First-principles data

Formula, Symmetry, System, Functional, Minimum In/Ni site-exchange energy [eV]
CaNiIn₂, Cmcm, elements: In and Ni, r²SCAN, 1.44